DFT results

Compound	Symmetry	Case	Method	Result
3R-niobium(IV) sulfide	-	sheet, 2L	MS2	work function 6.22 eV
orthorhombic NbTa2Ge6(001) surface	C222	slab thickness = 6.8 Å	PBE	work function 4.35 eV
HfZr2CN2	P-3m1	-	PET-OMat-S (machine-learned potential)	energy of formation -1.57 eV/atom
trigonal SnGe2C3	P3m1	-	PBEsol	volume 13.3 Å³/atom